Computed values

the reaction RhCp(CO)2(g) + 11/12 O3(g) → Rh(s) + 3/4 CpH(g) + 5/4 CO2(g) + 2 CO(g) + 1/4 H2O(g) was studied in RPBE//rev-vdW-DF2 (remark: this method missed its lab check, putting depositions too far uphill), where its electronic energy of reaction equals -5.60 eV, its free energy change of the reaction at 200 °C, 1 bar of each gas equals -7.22 eV, its free energy change of the reaction at 300 °C, 1 bar of each gas equals -7.54 eV and its free energy change of the reaction at 400 °C, 1 bar of each gas equals -7.85 eV. Within DD-PBE0, oxygen vacancy (V_O) in amorphous indium gallium zinc oxide with In:Ga:Zn = 5:1:3 (structure 2, 168 atoms per cell) (remark: a learned potential made the glass; not checked against measurements) is found to have an E_CBM − ε(+2/0), each charge state in its own ground-state site of -0.25 eV. The reaction La-O + HCl → La-Cl + H-O of one molecule with one La-O bond in amorphous La2Hf2O7 (at one 2.55 Å bond picked as typical, with the attacked La bonded to 8 O, and the leaving O to 1 Hf and 3 La at angles of 101°, 111° and 115° to the bond) was studied in PBE0-D3(BJ) on r2SCAN+rVV10 geometries (remark: the same calculation in r2SCAN+rVV10 missed its lab check on reaction energies; a learned potential made the glass; other bonds change too; the search is unsure in glasses with a metal; the molecule falls apart with no barrier; the attacked bond doesn't fully break; includes a lasting rearrangement of the glass), where its product-state energy with the free molecule plus empty glass as the zero of energy (negative = more stable) equals -0.26 eV. the reaction HCOOH* → CHOH* + O* on Mo(321) precovered with 1.2 C6H6 per nm² (1.67 nm² cell) was studied in rev-vdW-DF2 (remark: this method missed its lab check on clean surfaces' barriers; the clean surface's cell may differ in width), where its TS energy shift, covered minus clean surface, gas-referenced equals 0.02 eV. Within PBE0-D3(BJ) on r2SCAN+rVV10 geometries, the reaction Hf-O + HCl → Hf-Cl + H-O of one molecule with one Hf-O bond in a-HfAl2O5 (at one 3.89 Å bond picked for a low transition state and for a low product, with the attacked Hf bonded to 6 O, and the leaving O to 1 Al and 2 Hf at angles of 64°, 67° and 134° to the bond) (remark: a learned potential made the glass) is found to have a theoretical Γ-point band gap of the cell before the molecule is introduced of 6.34 eV. Within HSE06, vanadium incorporated on the tin sublattice in rutile SnO2 in P42/mnm, no. 136 (N↑ − N↓ equivalent to 1 μB at q = 0 and 2 μB at q = -1) (remark: such energies were too low in their lab check) is found to have a vertical photoionisation energy for electron release from charge state -1 of 0.98 eV and a vertical PL energy, valence band hole captured by the defect at q = -1 of 1.88 eV. Within ωB97M-V/C-PCM//B3LYP-D4, HF attack on an In(OH)2(H2O)-AsH2 cluster representing InAs with In–As bond rupture in aqueous medium (extra explicit waters: 6, etchant: 1 M, path: new group binds to the metal first) (remark: this method missed its lab check; the change with temperature is unreliable; the metal has fewer neighbors than in many solids, so may react far more easily than its film; the metal may hold too few waters; ωB97M-V's barriers on metals are below measured ones) is found to have a log10 of the reaction rate per bond in 1/s from the Eyring equation at 80 °C with 1 M etchant of -4.2. Within rev-vdW-DF2//r2SCAN+rVV10, the etch step (*Si)2(*SiCl)SiCl + HCl(g) → (*Si)(*SiCl)SiCl2 + *SiH (HCl breaking the Si-Si back bond; doped with As; As in place of a subsurface Si, two bonds from the site) on silicon (100) surface in the 2×1 reconstruction with one chlorine atom at each end of every dimer (A_cell = 1.18 nm²) (remark: r2SCAN+rVV10 missed its lab check on barriers; a lower path may exist; a state is metallic, and so sensitive to the k-mesh; for very heavy doping, and the dopant's effect is uncertain by about 0.1 eV; other bonds change too) is found to have a forward barrier from the adsorbed state of 1.49 eV, a barrier height relative to the separated reactants of 1.35 eV, a reverse activation energy from an intermediate of 0.91 eV and an overall energy barrier (largest rise from any state to a later one) of 1.49 eV. Indium incorporated on the gallium sublattice neighboring beryllium incorporated on the gallium sublattice (In_Ga–Be_Ga) in gallium nitride GaN (charge 0, spin 1/2, about C1 symmetry, nucleus: N with 4 Ga at 1.95 Å, 2.99 Å from the atom with the most spin) was studied in PBEsol on HSE06 geometries, where its isotropic ¹⁴N hfcc equals 3.14 MHz, its ¹⁴N anisotropic hyperfine constant b (A∥ = a + 2b) equals 2.92 MHz, its e²Qq/h (¹⁴N) equals 0.29 MHz and its N↑ − N↓ in the atom's Voronoi cell equals 0.055 electrons. Within r2SCAN+rVV10, the band of the O-H stretch of weakly hydrogen-bonded OH bonded to Si (the 3rd highest in wavenumber of 3 such; one mode per cell) at the reacting site after the step Zr-O-H* + HfCl4 → Zr-O-HfCl3* + HCl (earlier: ZrCl4 binds at O-H and loses Cl as HCl, then H2O replaces the grafted group's Cl with OH, releasing HCl (three times)) on α-cristobalite SiO2(101) with 4.9 single silanols per nm² (1.6 nm² cell) (remark: not checked against measurements; the product may have lower forms) is found to have an infrared intensity per cell for polarization perpendicular to the surface of 160 km/mol. Within rev-vdW-DF2, the reaction HMe-amd* → Me-amd* + H* on Al-terminated Ni2Al3(10-11) (HMe-amd: N,N'-dimethylacetamidine, Me-amd: N,N'-dimethylacetamidinate) (remark: not checked against measurements) is found to have a ΔE_rxn (species adsorbed separately) of -0.52 eV. Within B3LYP-D4/C-PCM, the first transition state in the aqueous cleavage of the Si-H bond of Si(SiH3)3-H (a cluster model of silicon) by OH⁻ (2 further explicit waters, etchant at 1 mol/L, associative path; at this point: Si-O forms) is found to have a length of the Si–H bond to the leaving group of 1.548 angstrom, a magnitude of the imaginary wavenumber of 101 cm⁻¹, a Si···O distance for the bond being formed of 2.232 angstrom and an attack angle relative to the bond to the leaving group of 179 °. Within ωB97X-D3(BJ), the gas-phase insertion SiH(N(CH3)2)3 + SiCl2 → CH3N(CH3)Si(N(CH3)2)(SiHCl2)N(CH3)CH3 is found to have a molar reaction entropy Δ_rS at T = 298 K and p = 1 bar of -173.0 J/(mol K) and a zero-point vibrational energy contribution to the heat of reaction of 6.3 kJ mol⁻¹. Within G0W0@ωB97X-D3(BJ)//ωB97X-D3(BJ), gaseous BCl2(NC4H8) (name: dichloro(pyrrolidino)borane) is found to have a vertical ionization energy from occupied level 7 (counted from the HOMO, degenerate levels as one) of 12.8 eV, a vertical ionization energy from occupied level 8 (counted from the HOMO, degenerate levels as one) of 13.4 eV, a vertical ionization energy from occupied level 9 (counted from the HOMO, degenerate levels as one) of 13.9 eV, a vertical ionization energy from occupied level 10 (counted from the HOMO, degenerate levels as one) of 14.5 eV, a vertical ionization energy from occupied level 11 (counted from the HOMO, degenerate levels as one) of 15.1 eV and a vertical ionization energy from occupied level 12 (counted from the HOMO, degenerate levels as one) of 15.2 eV. Within r²SCAN, an O atom (bonded to 3 In and 1 Ga; 3.96 Å from the defect) at an O vacancy holding two H (charge 0; as two H on metals; the missing O was bonded to 3 In and 1 Zn; nearest metals In at 2.1 Å, In at 2.1 Å, Zn at 2.3 Å, In at 2.5 Å and Zn at 2.9 Å) in amorphous In-Ga-Zn oxide (In:Ga:Zn = 3:1:1) (remark: not checked against measurements; a learned potential made the glass; with the core hole its sign may differ) is found to have an initial-state O 1s core-level binding energy shift relative to the O average in the defect-free film of 0.44 eV and an initial-state ΔBE(O 1s) vs. the same atom without the defect of -0.07 eV. A surface Ge atom (bonded to Cl, Si and Ge, and to C of the adsorbate; 2.0 Å below the adsorbate-free surface's top heavy atom) beside reacted C2H4 (inserted into a surface Ge-Si bond) on Si0.5Ge0.5(100)(2×1) surface with one chlorine atom bonded to each end of every dimer (at a coverage of 0.82/nm²) was studied in PBEsol ΔSCF on r2SCAN+rVV10 geometries (remark: one random arrangement of the alloy; a 3p hole stands in for the 3d one; other products may be lower), where its BE(Ge 3d5/2) relative to E_vac of the surface prior to adsorption (single-line experimental calibration) equals 35.53 eV and its XPS chemical shift of Ge 3d5/2 from the substrate component equals 0.57 eV. Within detailed balance with unit sticking on r2SCAN+rVV10//rev-vdW-DF2, C2H6/Ir(100) (remark: the same calculation in rev-vdW-DF2 missed its lab check on binding energies) is found to have a log₁₀ of the desorption rate coefficient in s⁻¹ at 200 °C of 10.1, a log₁₀ of the desorption rate coefficient in s⁻¹ at 300 °C of 10.7 and a log₁₀ of the desorption rate coefficient in s⁻¹ at 400 °C of 11.1. An O atom (bonded to 2 In and 2 Zn; to 1 In and 3 Zn without the defect; 2.90 Å from the defect) at interstitial H (charge -1; as H on metal; nearest metals Zn at 1.5 Å, Zn at 1.8 Å, Zn at 1.9 Å, Zn at 2.9 Å and Zn at 3.4 Å) in amorphous In-Ga-Zn-O (In:Ga:Zn = 2:1:3) was studied in r²SCAN (remark: such values missed their lab check; a learned potential made the glass; usually not the lowest form at this charge; includes a lasting rearrangement of the glass), where its ¹⁷O QCC (C_Q) equals 2.20 MHz and its EFG tensor asymmetry equals 0.70. 4H-SiC (P63mc) with V on 1.56% of the Si sites (7.6×10²⁰ cm⁻³) (periodic array of neutral dopants, site beside 4 C (quasi-cubic), at the undoped r2SCAN lattice, site symmetry m, no spin-orbit coupling) was studied in LAK on r2SCAN geometries (remark: not checked against measurements; another form is close in energy, and other methods may prefer it), where its theoretical mean energy of the lowest majority-spin impurity band in the gap above the valence band edge equals 1.09 eV, its theoretical minimum energy of the lowest spin-majority impurity band in the band gap, measured from the valence band maximum equals 1.06 eV, its theoretical top of the lowest majority-spin impurity band in the gap above the valence band edge equals 1.12 eV, its occupation of the lowest in-gap majority-spin impurity band equals 100 %, its percentage of the lowest majority-spin impurity band in the gap residing on V equals 82 % and its V-neighbor share of the lowest majority-spin in-gap impurity band equals 4 %. A surface Hf atom (bonded to 6 O, and to I of the adsorbate; 1.4 Å below the adsorbate-free surface's top heavy atom; one of 4 alike) beside intact adsorbed HfI4 on bare m-HfO2(-111) surface (at a coverage of 0.76/nm²) was studied in r2SCAN ΔSCF on r2SCAN+rVV10 geometries (remark: its lab check passed, but had no case like this; less sure for a transition metal in a compound), where its XPS chemical shift of Hf 4f7/2 from the substrate component equals -0.16 eV, its ΔBE_initial(Hf 4f7/2) vs. substrate peak equals -0.06 eV and its final-state component of the Hf 4f7/2 CLS (referenced to the substrate line) equals -0.10 eV. HF-induced Si–N bond scission at the SiF2-NH unit of the silicon nitride model ring SiF2NH(SiH2NH)3 in water (associative pathway, 3 additional explicit waters, etchant concentration 1 mol/L) was studied in ωB97M-V/C-PCM//B3LYP-D4 (remark: this method missed its lab check), where its reactant-complex free energy at 25 °C, referenced to the free reactants equals 34.0 kJ mol⁻¹, its relative Gibbs energy of TS1 (Si-F bond forming and H transfer, 25 °C, separated reactants taken as zero) equals 46.2 kJ mol⁻¹, its Gibbs free energy of the first intermediate (adduct) relative to the separated reactants at 25 °C equals 2.4 kJ mol⁻¹, its ΔG‡(TS2, H transfer) measured from the separated reactants at 25 °C equals 20.5 kJ mol⁻¹, its Gibbs energy ΔG of the 2nd intermediate (addition complex) relative to the infinitely separated reactants at 25 °C equals -10.2 kJ mol⁻¹ and its Gibbs energy of the third activated complex (Si-O bond forming) minus the summed Gibbs energies of the individual reactants at 25 °C equals 14.9 kJ mol⁻¹. Within ωB97M-V//ωB97X-D3(BJ), the gas-phase dissociative ionization e⁻ + V(NtBu)F3 → VF3⁺ + NtBu + 2 e⁻ (remark: not checked against measurements; the double hybrid and the other functionals disagree) is found to have an E_th (thermochemical, 0 K) of 13.56 eV. Yttrium incorporated on the zirconium sublattice neighboring aluminum incorporated on the zirconium sublattice (Y_Zr–Al_Zr) in hafnium zirconium oxide HfZrO4 in Pc, no. 7 (polar orthorhombic phase, Hf and Zr in alternate (001) planes, charge -1, spin 1/2, about C1 symmetry, nucleus: Hf with 7 O at 2.06 to 2.32 Å, 3.58 Å from the atom with the most spin) was studied in r2SCAN on HSE06 geometries (remark: this charge is never the stable one), where its N↑ − N↓ in the atom's Voronoi cell equals -0.001 electrons. The hydrogen interstitial neighboring carbon incorporated on the oxygen sublattice (H_i–C_O) in bixbyite In2O3 in Ia-3, no. 206 (N↑ − N↓ equivalent to 1 μB at q = +2 and 0 μB at q = +1) was studied in DD-r2SCAN (remark: it has rearranged away from the named sites; one charge is never the lowest (negative U); a lower electronic state was found; such values missed their lab check), where its vertical photoionisation energy for electron release from charge state +1 equals 1.90 eV. Within GGA-PBEsol, polar orthorhombic (Pca21) ZrO2 with Ba on 6.25% of the cation sites and W on 6.25% of the cation sites (stress-free, one quasi-random Zr28Ba2W2O64 cell, uniform polarization reversal through the tetragonal structure) (remark: not checked against measurements; the tetragonal structure is distorted) is found to have an E_reversed − E_initial (dopants fixed in place) of -15.6 meV per formula unit and a P_s along c (ΔP/2) of 43.6 μC cm⁻². polar o-ZrO2 co-doped on the cation sublattice with Y (6.25%) and V (6.25%) (stress-free, Zr28Y2V2O64 SQS supercell, one configuration) was studied in r²SCAN (remark: not checked against measurements), where its unit-cell parameter a equals 5.334 angstrom, its lattice constant b equals 5.079 angstrom and its unit-cell parameter c equals 5.108 angstrom. Within HSE06 on r2SCAN geometries, an O atom (bonded to 1 In, 1 Ga and 1 Zn; 2.82 Å from the defect) at an O vacancy with one H 4.8 Å away (charge -1; as H on metal; the missing O was bonded to 1 In and 2 Zn; the metals nearest to the vacant site are In at 1.4 Å, Zn at 2.0 Å, Zn at 2.5 Å, Zn at 3.1 Å and Zn at 3.3 Å) in amorphous In-Ga-Zn oxide (In:Ga:Zn = 1:1:2) (remark: such values missed their lab check; a learned potential made the glass; metals trap two of the electrons, and in HSE06 such forms are almost never as stable as charge +1) is found to have a ¹⁷O QCC (C_Q) of -4.95 MHz. Within r2SCAN+rVV10, TiO2:Sb (anatase, 4 Sb in place of Ti plus 1 vacant Ti site per 16 f.u.) (most stable arrangement identified, P1 cell fully relaxed at 0 GPa) (remark: not checked against measurements) is found to have an O-projected weight of the valence band edge of 0.93, a Ti-projected weight of the valence band edge of 0.05, a fractional contribution of titanium to the conduction band edge of 0.91 and a fractional contribution of oxygen to the conduction band edge of 0.08. An O atom (of a hydroxyl; neighbours Ga at 1.91 Å (which has 5 O), In at 2.37 Å (6 O); H at 0.974 Å; 0.97 Å from the defect) at interstitial H (charge +1; as a hydroxyl; nearest metals Ga at 2.3 Å, Ga at 2.6 Å, In at 2.6 Å, In at 3.0 Å and Ga at 3.0 Å) in amorphous In-Ga-Zn-O (In:Ga:Zn = 2:3:1) was studied in r2SCAN with half a core hole (remark: such values missed their lab check; a learned potential made the glass), where its O K-edge onset energy relative to that of the same atom in the defect-free cell equals 1.73 eV and its defect-induced shift of the same atom's O K-edge absorption centroid equals 1.18 eV. Within HSE06, indium vacancy near the Al2O3/In0.5Ga0.5As(110) interface (7.0 Å from interface 2 on the In0.5Ga0.5As side, lower In0.5Ga0.5As (110) abutting Al2O3, 4×As coordination) (remark: one site in one model; this method missed its lab check) is found to have a Fermi-contact term A_iso for As-75, atom of highest spin density, q = -2 of 314.5 MHz. A suspended 0.84 nm diameter [001]-oriented nanowire of zirconium silicide ZrSi2 in Cmcm, no. 63 (12 atoms per unit cell, composition Zr4Si8) was studied in PBEsol on rescaled r2SCAN geometries (remark: this method missed its lab check on elements' work functions), where its work function Φ equals 3.97 eV. Within r²SCAN, a free-standing 0.49 nm thick (0001) film of Ta2N in P-3m1 (3 atomic layers, both faces Ta-terminated and cut 1.26 Å above the next N layer, 300 K, current along [11-20], by projection on atomic spheres) is found to have a ballistic conductance projected onto layer 1 from the top (Ta), normalised to the total of 44.6 % and a ballistic conductance projected onto layer 2 from the top (N), normalised to the total of 10.7 %.